Calculated properties

With r2SCAN, we obtain for Al4 Ce3 Si6 [P-3m1] (remark: the magnetic order is undecided) a highest magnetic moment on any atom of 1.00 Bohr magnetons, a saturation magnetisation μ_0M_s of 0.13 T, a magnitude of the spin polarization at the Fermi level of 21 % and an energy by which FM order is favored over the best competing order of 1 meV per magnetic atom. With r2SCAN, we obtain for Co3 O8 Zn2 [P63mc] (remark: the magnetic order is undecided) a highest magnetic moment on any atom of 0.65 Bohr magnetons, a saturation magnetisation μ_0M_s of 0.28 T and an energy by which FM order is favored over the best competing order of 0.0 meV per magnetic atom. Calculations on Ca3FeO6 [R-3] with r2SCANh (remark: the magnetic order is undecided) yield a highest magnetic moment on any atom of 2.49 Bohr magnetons, a saturation magnetisation μ_0M_s of 0.36 T and an energy by which FM order is favored over the best competing order of 21 meV per magnetic atom. Calculations on O32 V25 [C2] with r2SCAN yield a highest magnetic moment on any atom of 1.91 Bohr magnetons, a saturation magnetisation μ_0M_s of 0.00 T and an energy by which FM order is favored over the best competing order of -169 meV per magnetic atom. Calculations on BaMnGaF7 [C2/c] with r2SCAN+U yield a highest magnetic moment on any atom of 4.24 Bohr magnetons, a saturation magnetisation μ_0M_s of 0.00 T and an energy by which FM order is favored over the best competing order of -6 meV per magnetic atom. Calculations on Cr1 Mn1 Zr1 [Pm] with r2SCAN yield a highest magnetic moment on any atom of 3.24 Bohr magnetons, a saturation magnetisation μ_0M_s of 0.00 T and a magnitude of the spin polarization at the Fermi level of 23 %. Calculations on Fe [I-43m] with r2SCAN yield a highest magnetic moment on any atom of 3.12 Bohr magnetons, a saturation magnetisation μ_0M_s of 2.61 T, a magnitude of the spin polarization at the Fermi level of 19 % and an energy by which FM order is favored over the best competing order of 53 meV per magnetic atom. As measured, Fe (Im-3m) has a saturation magnetisation of 2.15 T (purified). As measured, Fe (fcc, Fm-3m) has an ordered moment of 0.7 μB (for Fe, metastable fcc phase). Calculations on Cs2 Mn3 S4 [Ibam] with r2SCAN yield a highest magnetic moment on any atom of 4.13 Bohr magnetons, a saturation magnetisation μ_0M_s of 0.00 T and an energy by which FM order is favored over the best competing order of -273 meV per magnetic atom.